DFT results

formula, symmetry, system, functional, result
Sn2CoFe, "P4/mmm, #123", -, OFR2, average DOS within approximately ±0.4 eV of the Fermi level 0.710 states/eV per atom; spin polarization ratio near the Fermi energy -14.52 %; maximum local spin moment 1.269 μ_B
WMn2, Fd-3m, "Cr substituting for Mn, 1 in 16", r²SCAN+rVV10, average DOS within approximately ±0.4 eV of the Fermi level 1.189 states/eV per atom